Task: estimate the RPBE on rescaled r²SCAN geometries result for a freestanding NW (wire axis ∥ [10-10], D = 1.16 nm) of osmium (Os) [P6$_{3}$/mmc] (temperature 300 K, axial current flow, 36 atoms in the 1D unit cell) (remark: not checked against measurements; functionals differ widely on its moments).
Answer: ballistic conductance at -0.2 eV relative to the Fermi level 7.30 G₀, ballistic conductance at -0.1 eV relative to the Fermi level 7.98 G₀, ballistic conductance at +0.1 eV relative to the Fermi level 8.95 G₀ and ballistic conductance at +0.2 eV relative to the Fermi level 9.12 G₀

Q: What does r²SCAN on r²SCAN+rVV10 geometries give for a B atom (bonded to 3 Cl, and to N of the surface) of intact adsorbed BCl3 on amorphous Si$_{3}$N$_{4}$ bearing 4.3 NH$_{2}$ groups and 4.3 NH groups per square nanometer (adsorbed at a surface density of 0.86 × 10¹⁴ per cm²) (remark: one small patch, and a learned potential made the glass; the surface is metastable, as it has a lower form)?
A: The Bader atomic charge q(B) in the electronic ground state is 2.09 e, the final-state Bader charge of B, including the core-hole charge is 0.77 e and the ΔN$_{Bader}$ of the adsorbate (core-hole state minus ground state, overestimates charge transfer) is 0.59.

Task: estimate the PBEsol ΔSCF on r²SCAN+rVV10 geometries result for an N atom (in C6H14NSi; bonded to 2 C and Si) of reacted SiH3(NiPr2) (split into C6H14NSi (on Ru) and 3 × H (on Ru)) on pristine Ru(0001) (adsorbed at a surface density of 0.99 × 10¹⁴ per cm²) (remark: its lab check passed, but had no case like this; other products may be lower).
Answer: N 1s binding energy (referenced to the Fermi level, calibrated to one measured line) 397.94 eV

Q: What does HSE06-D3(BJ)//r²SCAN+rVV10 with a CCSD(T) cluster correction give for the etch step (*Si)2SiF2 + HF(g) → (*Si)SiF3 + *SiH (HF breaking the Si-Si back bond; once the site has reacted with 1 F2) on Si(111) terminated with one F per outermost Si atom (periodic surface cell, 1.15 nm² in area) (remark: not checked against measurements; an adsorbed atom starts beneath the surface)?
A: The pre-reaction adsorption energy, negative for a bound state is -0.13 eV.

Q: What does ωB97M-V//r²SCAN+rVV10 give for the reaction OH* + EtOH → OEt* + H2O (EtOH = ethanol) on SiOCH model surface of methylated a-SiO$_{2}$ (2.8 Si-CH$_{3}$/nm², 1.4 OH/nm²) (1.45 nm² of surface per supercell) (remark: not checked against measurements; one patch of a glass that a learned potential made; the slab may have a lower form)?
A: The reaction energy to the adsorbed products, relative to the separated reactants is -0.53 eV, the ΔE$_{r}$ for non-interacting reactants going to non-interacting products is -0.22 eV and the E$_{des}$ of the gaseous product is 0.31 eV.

Q: What does LDA on r²SCAN+rVV10 geometries give for a slab model of the orthorhombic Pca21 HfO$_{2}$ (001) surface (free-standing, 6 cation layers) (polar axis along c, 1×2 supercell (52 Å²) with 2 OH⁻ adsorbed on the positive surface and 2 H⁺ on the negative surface, 1 Mg substituting for Hf and 1 oxygen vacancy, dopants in the outermost cation layer of the negative polar surface) (remark: the same calculation in r2SCAN+rVV10 missed its lab check; the doped film is only metastable with the dopants in the middle)?
A: The segregation energy from the film's middle (negative if favorable) is -1.154 eV per Mg.

Task: estimate the DFT-PBEsol result for the bcc W(110) / 3 atomic planes of Ta-terminated rock-salt TaN(111) / fcc Cu(111) junction (layers named in order from the bottom, domain matching 10:9:12 in surface cells, strain within 4.1%, close-packed rows offset in azimuth by 0° then 29° relative to the preceding layer) (remark: the same calculation in r2SCAN missed its lab check; an idealized interface).
Answer: adhesion work at the interface of the bottom W with TaN 6.59 J m-2 and adhesion energy per unit area at the upper Cu/TaN interface 4.15 J m-2

Q: What does r²SCAN-D4//ωB97X-D3(BJ) give for the gas-phase dissociation Cu(acac)(CNMe) → Cu(acac) + CNMe (CNMe: methyl isocyanide, acac: acetylacetonato) (remark: not checked against measurements)?
A: The BDE(0 K) is 2.20 eV.